the gas-phase dissociative electron attachment e⁻ + SiMe(NHMe) → Si(NHMe)⁻ + CH3; CCSD(T)//ωB97X-D3(BJ) (remark: not checked against measurements; a ground state's spin is unsure); thermochemical threshold E_th(0 K): 3.04 eV
dissociation of adsorbed CCHCHC(CH)CHC into adsorbed CCHCHC(C)CHC and H on Rh(111); harmonic transition-state theory on optB88-vdW//rev-vdW-DF2 (remark: the same calculation in rev-vdW-DF2 missed its lab check on barriers); decadic logarithm of the forward rate coefficient in s⁻¹ at 200 °C: 10.2; decadic logarithm of the forward rate coefficient in s⁻¹ at 300 °C: 10.8; decadic logarithm of the forward rate coefficient in s⁻¹ at 400 °C: 11.3; log10 of the reverse rate coefficient in s⁻¹ per surface site at 300 °C, for unit coverages of the reacting species: 8.2